Simulation summary

crystal; space group; system; theory; phonon frequency below which 50% of the heat is carried [cm-1]; phonon frequency below which 90% of the heat is carried [cm-1]
BaAuSeF; Cmme; evaluated at temperature T = 300 K; r²SCAN; 27; 111
CaAl2O(BO3)2; R-3c; at 300 K; r²SCAN; 89; 262